{"formula": "hydroxylated MgO(111) (13.1 bridging OH/nm²) after OH → Cl exchange at 9.8 sites per nm²", "case": "reaction OH(surface) + HCl(g) → Cl(surface) + H2O(g), 0.92 nm² cell", "xc": "rev-vdW-DF2//r2SCAN+rVV10", "remark": "not checked against measurements; a rebuilt layer, which a real surface needn't reach", "coverage-averaged reaction energy, 0 → this coverage [eV]": 0.27, "coverage-averaged reaction energy, 6.6 nm⁻² → this coverage [eV]": 0.43}
{"formula": "zinc blende aluminum arsenide", "sg": "#216", "case": "interstitial titanium diffusion, path: the lowest for long-range travel, charge +1", "xc": "HSE", "remark": "not checked against measurements", "lowest principal value of the elastic dipole difference, saddle point minus orientation-averaged ground state (positive = expansive) [eV]": 2.7, "middle eigenvalue of ΔP = P_saddle − ⟨P_ground state⟩, with ⟨ ⟩ the average over orientations (positive for lattice expansion) [eV]": 7.2, "largest principal value of the saddle-point elastic dipole tensor relative to the orientationally averaged ground-state dipole tensor (positive for lattice expansion) [eV]": 7.2}
{"formula": "diamond-cubic Ge", "sg": "Fd-3m", "case": "vacancy of Ge next to interstitial F, net spin 2 μB at charge -1 and 1 μB at charge -2", "xc": "DD-r2SCAN", "remark": "the spin is unsure; from an extrapolated curve; such values missed their lab check", "Franck–Condon energy EFC in final charge state -2, from the ground-state geometry of initial charge state -1 [eV]": 0.21}
{"formula": "LiNbO3-type lithium tantalate", "case": "palladium in an interstitial position", "xc": "HSE", "remark": "the guest may have taken a host atom's site", "shortest Pd–O bond length, q = +4 [angstrom]": 1.97, "shortest Pd–O bond length, q = +3 [angstrom]": 2.01, "shortest Pd–O bond length, q = +2 [angstrom]": 2.17, "shortest Pd–O bond length, q = +1 [angstrom]": 2.14, "shortest Pd–O bond length, q = 0 [angstrom]": 2.05}